Computed values

SiHCl₃* → SiHCl₂* + Cl* on Ni/Si-terminated NiSi(111) with 8.6 preadsorbed CO per nm², slab cell with a surface area of 1.16 nm² / harmonic transition-state theory on r2SCAN+rVV10//rev-vdW-DF2 (remark: the same calculation in rev-vdW-DF2 missed its lab check on clean surfaces' barriers; the surface itself rearranges; the layer rearranges into a higher form than its reference, and a lower one may exist; the barrier may be too high, as the path starts above the reactants' lowest state; further bonds break past the saddle) / log10 of the backward rate constant in s⁻¹ (300 °C, per site at unit coverages): -9.1
interstitial O in non-crystalline In₂O₃, site whose q = 0 relaxed structure is a peroxide, In–O distances 2.15 and 2.40 Å to one O and 2.20, 2.23 and 2.26 Å to its partner / DD-PBE0 (remark: a learned potential made the glass; not checked against measurements, and a related check on crystals missed; a single hole may be bound too weakly; one site in one model; a lower form of another sort isn't counted) / effective correlation energy U: -1.26 eV
ZnTe (F-43m), vacancy on Te's site, charge +2, no free-carrier scattering / PBEsol (partly with r2SCAN force constants) + T-matrix and Boltzmann transport (remark: the same calculation in r2SCAN missed its lab check on dopants that give free carriers; the defect's scattering is probably a little low; a lower structure may have been missed; this charge state may not be the stable one) / threshold defect concentration (lowering the lattice thermal conductivity at 300 K by 10%): 2.2e+18 cm⁻³ / threshold defect concentration (lowering the lattice thermal conductivity at 300 K by 50%): 3e+19 cm⁻³
hydrogen interstitial (H_i) in amorphous Ga-Zn oxide with Ga:Zn = 1:5, 150-atom cell, configuration 4 / HISS + transition-state theory with r2SCAN prefactors (remark: a learned potential made the glass; the activation energy is too high, to judge by measurements) / log10 of the diffusivity's Arrhenius prefactor in cm²/s (charge +1, 100 to 400 °C): -1.7
MFM capacitor at V = 0 (film: Pca21 ZrO₂ (111), both electrodes: Ru (0001)), 6 cation planes thick, hcp Ru strained to fit the film, abrupt single-domain model, polarization counted from cubic fluorite, with 1/2 O removed and 1/2 F added for each outermost cation at its top interface, polarized away from the top interface / PBEsol on r2SCAN+rVV10 geometries (remark: not checked against measurements) / out-of-plane electric field in the film (negative if it opposes the polarization): 2.8 MV/cm
pseudomorphic Si0.5Ge0.5 on Si(001), Si atom (bonded to 2 Si at 2.35 to 2.59 Å and 2 Ge at 2.38 to 2.49 Å; 2.1 Å from the defect's centre; 3.5 Å into the Si0.5Ge0.5 from the interface) at a Ge vacancy (charge -2; 2.1 Å into the Si0.5Ge0.5 from the interface) in a stack / r2SCAN ΔSCF on HSE06 geometries (remark: atoms' shifts narrowly missed their lab check; one small model of the interface; the frozen core made Si's shifts 12% too large in test molecules) / core-level Si 2p binding-energy shift (relative to the same atom without the defect): -0.70 eV
a-In–Ga–Zn–O with cation ratio In:Ga:Zn = 1:4:1, O atom (neighbours Ga at 1.82 Å (which has 4 O), In at 2.17 Å (6 O), Ga at 2.24 Å (5 O); 3.92 Å from the defect) at an O vacancy (charge +2; the missing O was bonded to 2 Ga and 1 Zn; nearest metals Ga at 2.2 Å, Zn at 2.5 Å, Ga at 2.9 Å, Ga at 3.0 Å and Ga at 3.2 Å), broadening width 1 eV, energies corrected to reproduce the experimental peak in ZnO / r2SCAN with half a core hole (remark: not checked against measurements; a learned potential made the glass; includes a lasting rearrangement of the glass) / peak cross-section of the O K-edge absorption (1st of 4 peaks): 0.66 Mb / peak cross-section of the O K-edge absorption (2nd of 4 peaks): 0.80 Mb / peak cross-section of the O K-edge absorption (3rd of 4 peaks): 1.24 Mb / peak cross-section of the O K-edge absorption (4th of 4 peaks): 0.47 Mb
nitrogen-containing SiO₂ on the ±(0001) surfaces of 4H-SiC, Si atom (bonded to 3 O at 1.65 to 1.69 Å and 1 Si at 2.56 Å; 1.4 Å from the defect's centre; 5.6 Å into the amorphous SiO2 from the interface at the Si face (0001) of 4H-SiC) at an O vacancy (charge 0; 5.4 Å into the amorphous SiO2 from the interface at the C face (000-1) of 4H-SiC) in a stack / HSE06 hybrid DFT (remark: one small model of the interface) / intrinsic-atomic-orbital (IAO) charge of Si (ground state): 1.41 e
wurtzite GaN, nearest-neighbor Ca(Ga)–Mg(Ga) pair, charge 0, spin 1, about C1 symmetry, nucleus: N with 3 Ga at 1.95 to 1.99 Å and 1 Ca at 2.27 Å, 3.85 Å from the atom with the most spin / PBEsol on HSE06 geometries / isotropic ¹⁴N hyperfine coupling a: 5.62 MHz / axial ¹⁴N hyperfine coupling b (A∥ = a + 2b): 8.38 MHz / quadrupole coupling eQVzz/h of ¹⁴N: 0.41 MHz / net spin on the atom (in its Voronoi cell): 0.362 electrons
amorphous In-Ga-O with In:Ga = 2:1, O atom (bonded to 4 In at 2.08 to 2.47 Å), sample 8, generated by quenching, no defect introduced / LAK on r2SCAN geometries (remark: such values missed their lab check; a learned potential made the glass) / quadrupole coupling C_Q of ¹⁷O: -1.54 MHz
beta-Ga2O3 (C2/m), Be on Ga's site next to interstitial Li, charge +1, spin 1/2, on the Ga site with 4 O at a mean 1.84 Å, about Cs symmetry, nucleus: O with 1 Li at 1.97 Å and 2 Ga at 2.07 to 2.08 Å, with the most spin / HSE06 hybrid DFT / principal ¹⁷O hyperfine value (smallest in size): 79.2 MHz / principal ¹⁷O hyperfine value (middle in size): 80.5 MHz / principal ¹⁷O hyperfine value (largest in size): -300 MHz / core-polarization part of the isotropic ¹⁷O hyperfine coupling: 108 MHz
Mo (Im-3m), cleavage through a sheet of interstitial H in the (100) plane, 2.52 H per nm² or 1 per 4 primitive cells of the plane, neutral cell, cut between atomic planes 1.58 Å apart, with H in the crystal before cleaving / r2SCAN meta-GGA (remark: r2SCAN probably overstates the clean faces' magnetism; estimated from the stress that remains) / expansion normal to the sheet: 0.02 Å
pristine β-Si₃N₄(0001), N atom (bonded to 2 C and Ti) of intact adsorbed Ti(NMe2)4, coverage 0.67 × 10¹⁴ cm⁻² / r2SCAN on r2SCAN+rVV10 geometries (remark: the surface is metastable, as it has a lower form; at best metastable, as a reacted form is lower; less sure, as electrons probably drifted into a level that the hole pulls down) / Bader charge of N (with the core hole, counting its charge): -1.18 e / adsorbate's gain of Bader electrons with the core hole (which overstates the charge transfer): 0.34
the reaction acac* + CH3CH2OH* → Hacac* + CH3CH2O* on Pt(111), Hacac: acetylacetone (enol), acac: acetylacetonate / harmonic transition-state theory on optB88-vdW//rev-vdW-DF2 (remark: the same calculation in rev-vdW-DF2 missed its lab check on barriers) / log10 of the forward rate constant in s⁻¹ (200 °C, per site at unit coverages): 9.7 / log10 of the forward rate constant in s⁻¹ (300 °C, per site at unit coverages): 10.2 / log10 of the forward rate constant in s⁻¹ (400 °C, per site at unit coverages): 10.5 / log10 of the backward rate constant in s⁻¹ (300 °C, per site at unit coverages): 13.1
CoCl2 adsorbed on Al/Co-terminated CoAl(110) precovered with 3.3 CH3CH(CH2)CH3 per nm², 0.91 nm² cell / rev-vdW-DF2 / net Bader charge on the adsorbate: -1.02 e / work function change on adsorption: 0.77 eV / highest harmonic wavenumber of the adsorbate: 369 cm-1
shorted BaTiO₃-based FeCAP (P4mm phase, (001) orientation) with Pt(001) electrodes, N = 17 cation planes, BaO terminating layer, fcc Pt strained to fit the film, abrupt monodomain model, 100% La on the outermost cation sites of the top interface, P pointing away from the top interface, layer index starting at the interface P points away from / r2SCAN+rVV10 (remark: not checked against measurements) / density of states at the Fermi level in cation plane 13: 2.6e-06 per eV per cation / density of states at the Fermi level in cation plane 14: 0.00064 per eV per cation / density of states at the Fermi level in cation plane 15: 0.00013 per eV per cation / density of states at the Fermi level in cation plane 16: 0.0091 per eV per cation / density of states at the Fermi level in cation plane 17: 0.011 per eV per cation